Computed values

crystal  symmetry  system  functional  remark  result
diamond-cubic Ge  Fd-3m  Bi on Ge's site next to S on Ge's site, in its lowest form at each charge  r2SCAN meta-GGA  -  relaxation volume in charge state +1 with the Fermi level at the valence band maximum 16.3 Å³; relaxation volume (charge state +1, electron reservoir at the CBM) 23.8 Å³; ∂E^f/∂ε_biax, (001) plane, tensile ε > 0, q = +1, E_F = VBM -95 meV/%; dE_f/dε for uniaxial stress ∥ [110] (ε > 0 in tension, q = +1, E_F = E_VBM, min. over orientations) -82 meV/%; max ∂E_form/∂ε for [110] uniaxial stress, tension positive, maximum taken over orientations, charge state q = +1, ε_F = VBM -11 meV/%
the reaction Hf(CH2)(CH3)* → Hf(CH3)* + CH2* on Hf/N-terminated HfN(100)  -  -  harmonic transition-state theory on RPBE//rev-vdW-DF2  -  log10 k_f(200 °C) in s⁻¹ -5.4; log10 k_f(300 °C) in s⁻¹ -2.3; log10 k_f(400 °C) in s⁻¹ -0.2; log10 of the backward rate constant in site⁻¹ s⁻¹ at 300 °C and unit coverages 11.7
aqueous [WOF3(OH)(H2O)] + e⁻ = [WOF3(OH)(H2O)]⁻  -  -  r²SCAN-D4/SMD//B3LYP-D4 with 12 explicit outer waters  the method's mean absolute error on like measurements is 0.30 V  standard reduction potential vs. SHE -0.69 V
initially clean Cu2O(111) with 4.8 adsorbed HBr molecules per nm²  -  removal of one surface atom as CuBr(g), A = 1.24 nm² per surface cell  rev-vdW-DF2//r²SCAN+rVV10  not checked against measurements; a rebuilt layer, which a real surface needn't reach; an upper bound  lowest removal energy found among the sites, with any ligands supplied by the surface 2.61 eV